| Formula | System | Functional | Remark | Core-level shift (CLS) of Hf 4f from its mean binding energy at interior sites of the amorphous HfO2 [eV] | Initial-state shift ΔEB of the Hf 4f level relative to its mean in the interior of the amorphous HfO2 [eV] | Final-state term of ΔEB(Hf 4f) relative to the mean line inside the a-HfO2 [eV] |
|---|---|---|---|---|---|---|
| amorphous HfO2 on amorphous SiO2 (model 2) | Hf atom (bonded to 6 O at 1.97 to 2.15 Å; 4.0 Å into the amorphous HfO2 from the interface) in a stack | PBEsol ΔSCF on HSE06 geometries | atoms' shifts narrowly missed their lab check; one small model of the interface; the frozen core made Hf's shifts 21% too large in test molecules | -0.30 | -0.39 | 0.09 |